compound; case; functional; remark; result
Ca-Nb codoped zincblende GaN with 25% and 12.5% of the cations replaced, respectively; stress-free, one quasi-random Ga30Ca12Nb6N48 cell; r²SCAN; not checked against measurements; lattice constant a 4.725 Å
Ca-Si codoped zincblende Al₀.₇₅Sc₀.₂₅N with 4.17% and 4.17% of the cations replaced, respectively; stress-free, one quasi-random Al32Sc12Si2Ca2N48 cell; r²SCAN+rVV10; not checked against measurements; lattice constant a 4.516 Å
Sr/Ti co-substituted GaN in the layered hexagonal phase, kept flat, with cation-site fractions of 25% and 25%, respectively; stress-free, one quasi-random Ga24Sr12Ti12N48 cell; PBEsol; not checked against measurements; "lattice constant a 3.574 Å; unit-cell edge c 4.798 Å"
polar Pca2₁ Hf₀.₅Zr₀.₅O₂ with cation-site Al and anion-site F fractions of 6.25% and 3.12% respectively; stress-free, one quasi-random Hf15Zr15Al2O62F2 cell; PBEsol; not checked against measurements; "lattice constant a 5.252 Å; unit-cell edge b 5.012 Å; unit-cell edge c 5.051 Å"
Co-doped rocksalt ZnO with 4.17% of the cation sites substituted; stress-free, one quasi-random Zn46Co2O48 cell; r²SCAN; not checked against measurements; lattice constant a 4.266 Å
perovskite CaTiO3 with 1 Bi for Ca and 1 Sc for Ti in 8 formula units; one quasi-random cell, stress-free, space group P1, pseudocubic axes a ≤ b ≤ c; LDA; not checked against measurements; "a 3.787 Å; cell parameter along the b axis 3.799 Å; cell parameter along the c axis 3.805 Å; volume per f.u. 54.73 Å³"
Ba₄Ti₃O₁₀ (Ruddlesden-Popper); (001) film at -2% biaxial strain, space group Fmm2, the ideal Ruddlesden-Popper cell's axes a ≤ b; r²SCAN+rVV10; not checked against measurements; "a 3.935 Å; cell parameter along the b axis 3.935 Å; cell parameter along the c axis 29.534 Å; volume per f.u. 228.61 Å³; ⟨B–X–B⟩ angle (B = octahedral cation, X = bridging anion) 178.3 deg"
GaN in the NaCl (B1) structure containing 12.5% beryllium and 12.5% titanium on the metal sites; stress-free, one quasi-random Ga36Be6Ti6N48 cell; LDA; not checked against measurements; lattice constant a 4.177 Å
rock-salt MgO with 1 Zr and 2 Li on Mg sites in a 16-formula-unit supercell; lowest arrangement found, stress-free, space group Cm, pseudocubic axes a ≤ b ≤ c; r²SCAN+rVV10; not checked against measurements; "a 4.208 Å; cell parameter along the b axis 4.219 Å; cell parameter along the c axis 4.224 Å; volume per f.u. 18.75 Å³"